Simulation summary

orthorhombic Al5CuNi6 (#71) by GGA-PBEsol -> lattice constant a 3.994 Å, lattice constant b 5.781 Å, lattice constant c 12.01 Å
HgZn3SSe3 (P1) by HSE06 -> lattice constant a 4.049 Å, lattice constant b 7.038 Å, lattice constant c 7.062 Å
monoclinic Pt4SSe3Te4 (#6) by r²SCAN+rVV10 -> lattice constant a 5.308 Å, lattice constant b 3.869 Å, lattice constant c 13.37 Å
orthorhombic AuBa2Se (#59) by GGA-PBEsol -> lattice constant a 4.551 Å, lattice constant b 6.556 Å, lattice constant c 9.418 Å, density 6.507 g/cm³, mean distance to the nearest neighbour 3.251 Å, shortest distance between two atoms 3.224 Å
rhombohedral InZnAsTe (#160), Br dopant on a Te site, 1 in 7 by r²SCAN -> lattice constant a 4.327 Å, lattice constant c 21.39 Å, mean distance from the doped site to its 4 nearest neighbours 2.854 Å, change in volume per atom 1.173 %
rhombohedral ZnPt2IrSc4 (#166), La dopant on a Sc site (8-fold site), 1 in 16 by r²SCAN -> lattice constant a 4.665 Å, lattice constant c 22.95 Å, mean distance from the doped site to its 8 nearest neighbours 3.013 Å, change in volume per atom 2.654 %
trigonal TaHfSi2C4 (#156), N dopant on a C site (next to 3 Hf and 1 Ta), 25% N by r²SCAN -> lattice constant a 3.236 Å, lattice constant c 10.96 Å, mean distance from the doped site to its 4 nearest neighbours 2.053 Å, change in volume per atom -1.841 %
AgSn2Sb (R-3m) by r²SCAN -> lattice constant a 4.246 Å, lattice constant c 20.12 Å
PtPd12In3 (P4/mmm), Hg substituting for In (site 1 of 2), 1 in 6 by r²SCAN -> lattice constant a 3.961 Å, lattice constant c 16.03 Å, mean distance from the doped site to its 12 nearest neighbours 2.839 Å, change in volume per atom 0.151 %
tetragonal Ga3AuSc4 (#123) by r²SCAN -> lattice constant a 3.365 Å, lattice constant c 13.35 Å, density 6.438 g/cm³, mean distance to the nearest neighbour 2.902 Å, shortest distance between two atoms 2.894 Å
trigonal Cd7MgSe4Te4 (#156) by r²SCAN -> lattice constant a 4.476 Å, lattice constant c 29.21 Å
fcc cobalt, substitutional Hf impurity, 6.25% Hf by r²SCAN -> lattice constant a 3.574 Å, mean distance from the doped site to its 12 nearest neighbours 2.605 Å, change in volume per atom 5.208 %
ZrRhPdAu (Pmmm), Ag substituting for Pd, 1 in 8 by r²SCAN -> lattice constant a 3.854 Å, lattice constant b 4.001 Å, lattice constant c 4.250 Å, mean distance from the doped site to its 12 nearest neighbours 2.877 Å, change in volume per atom 0.644 %
monoclinic Ag2Au2Mg3 (#12), In dopant on a Mg site (next to 2 Ag, 6 Au and 6 Mg), 1 in 12 by GGA-PBEsol -> lattice constant a 7.955 Å, lattice constant b 4.603 Å, lattice constant c 7.209 Å, mean distance from the doped site to its 14 nearest neighbours 3.030 Å, change in volume per atom 0.837 %
triclinic tetratitanium heptoxide (#2), vanadium dopant on a Ti site (site 4 of 4), 1 in 16 by r²SCAN -> lattice constant a 5.597 Å, lattice constant b 6.890 Å, lattice constant c 7.102 Å
L12 Ni3Ge (#221), Pd dopant on a Ge site, 1 in 8 by r²SCAN -> lattice constant a 3.544 Å, mean distance from the doped site to its 12 nearest neighbours 2.547 Å, change in volume per atom 0.932 %
Ti2GaC (R3m) by r²SCAN -> lattice constant a 3.059 Å, lattice constant c 20.20 Å, density 5.402 g/cm³, mean distance to the nearest neighbour 2.284 Å, shortest distance between two atoms 2.091 Å
In4AlN5 (I-4m2) by HSE06 -> lattice constant a 3.430 Å, lattice constant c 24.33 Å, density 6.456 g/cm³, mean distance to the nearest neighbour 2.085 Å, shortest distance between two atoms 1.947 Å
In3GeO6 (Cmc21), Sn substituting for In (5-fold site), 1 in 12 by r²SCAN -> lattice constant a 8.595 Å, lattice constant b 10.80 Å, lattice constant c 5.609 Å, mean distance from the doped site to its 5 nearest neighbours 2.359 Å, change in volume per atom 0.551 %
orthorhombic barium orthosilicate (#62), Ge dopant on a Si site, 1 in 4 by HSE06 -> lattice constant a 7.517 Å, lattice constant b 5.844 Å, lattice constant c 10.37 Å, mean distance from the doped site to its 4 nearest neighbours 1.750 Å, change in volume per atom 1.584 %
Mn5Si3-type Y5Si3, Pb dopant on an Y site (8-fold site), 1 in 30 by r²SCAN -> lattice constant a 8.480 Å, lattice constant c 6.358 Å, mean distance from the doped site to its 8 nearest neighbours 3.137 Å, change in volume per atom -0.069 %
B11 AuTi, Ru dopant on a Ti site, 1 in 16 by r²SCAN -> lattice constant a 3.327 Å, lattice constant c 6.059 Å, mean distance from the doped site to its 14 nearest neighbours 2.982 Å, change in volume per atom -0.361 %
A15 PtCr3, Mn dopant on a Pt site, 1 in 8 by r²SCAN -> lattice constant a 4.622 Å, mean distance from the doped site to its 12 nearest neighbours 2.486 Å, change in volume per atom -0.909 %
Sn3Ge8Si3 (P1), Pb substituting for Si (next to 4 Ge), 1 in 6 by r²SCAN -> lattice constant a 4.145 Å, lattice constant b 7.174 Å, lattice constant c 12.48 Å, mean distance from the doped site to its 4 nearest neighbours 2.689 Å, change in volume per atom 2.969 %